First-principles data

With TPSS, we obtain for Zn$_{2}$Hg$_{3}$SeTe$_{4}$ (C2, No. 5) (remark: doubtful: it includes the strain energy of another functional's geometry) a mixing energy relative to Zn$_{5}$SeTe$_{4}$ and Hg$_{5}$SeTe$_{4}$ in the I$\bar{4}$ structure of 6.577 meV/atom.
Calculations on TiVN(100) surface (P4/nmm, No. 129) (t$_{film}$ = 4.5 Å) with BEEF-vdW yield a DOS within ~0.2 eV of E$_{F}$ of 0.695 states/eV per atom.